Computed values

According to r2SCAN, tetragonal Pd₄Sr₂Ge₃P [P4̄m2] has a cell volume per atom of 20 Å3/atom.
At the r²SCAN+rVV10 shifted to the HSE06 gap level, monoclinic KSbS₂ [C2/c] shows a theoretical E_onset − Eg of 0.19 eV, a direct optical absorption onset E_onset at 10 μm⁻¹ of 2.98 eV, a linear absorption coefficient (direct transitions, 589 nm) of 0.00 per μm and a photovoltaic efficiency limit of a 0.5 μm film from direct optical transitions of 13.7 %.
At the r2SCAN level, tetragonal Y₂GeMoO₈ [I4̄] shows a pressure coefficient of the band gap dE_g/dP of 11.6 meV/GPa, a theoretical slope of Eg versus the natural logarithm of volume of -1.79 eV, a theoretical hydrostatic deformation potential of the lowest direct gap (dE/d ln V) of -2.51 eV and a hydrostatic bulk modulus of 154 GPa.
According to HSE06, cubic ThSe [Pm3̄m] has a theoretical electronic band gap Eg with SOC included of 0.00 eV. As measured, ThSe (Fm-3m) has a band gap of 0 eV (a metal, no gap).